Simulation summary

formula	symmetry	system	method	remark	net spin moment [Bohr magnetons per atom]
NiBi2F8	C2/m	sheet, 1 layer	r2SCAN+rVV10	not the ground state	0.18
GaCoMo4S8	F-43m	-	TASK	-	0.14
CuGdO2	R-3m	-	HISS	-	1.75
V2Se3	P-1	(010) face, 13.2 Å thick film	HSE06	not the ground state	0.80
cerium fluorosulfide	P4/nmm	(001) face, 13.8 Å thick film	HSE12s	doubtful: the cells may be in different spin or electronic states, so their differences needn't come from the stated change	0.33
Co2RhMo	P3m1	-	SOGGA	-	0.79
KCrSeTe	R3m	(11-20) surface, 3.9 Å film	HISS	-	0.75
Ni2Co3Ir	P3m1	(11-20) face, 6.4 Å thick film	r2SCAN	-	1.32
AlFeMnW	F-43m	(110) face, 6.2 Å thick film	PBEsol	-	0.44
CrNb2ZrC4	R3m	(11-20) face, 7.9 Å thick film	PBEsol	-	0.00
Co3Se4	C2/m	-	rev-vdW-DF2	-	0.23
CdI2-type cobalt(II) bromide	-	-	rVV10	-	1.00
Pr2Fe2O3Se2	I4/mmm	-	PBEsol+SOC	-	1.16
PtRhMnMg	-	(110) thin film, about 9 Å thick, with cadmium in place of the outermost magnesium	MGGAC	-	1.22
MnRh2Al	Fm-3m	(110) surface, 4.2 Å film	r2SCAN+rVV10	-	1.15
Co2PtPd	P4/nmm	(100) surface, 6.6 Å film	PBEsol	-	1.15